First-principles data

Formula	Space group	System	Theory	Remark	Ballistic conductance [G₀]	Specific ballistic conductance Gb/A [×10¹⁵ S/m²]	Sharvin conductance per unit area relative to the bulk value	Conductivity relative to bulk at the same constant relaxation time
purple plague	Fm-3m	freestanding 1.07-nm-diameter nanowire oriented along the [110] direction, 21 atoms per unit cell, composition Al14Au7, T = 300 K, transport along the wire axis	r2SCAN	not checked against measurements; partly reconstructed from the ideal cut	6.44	0.559	0.784	0.527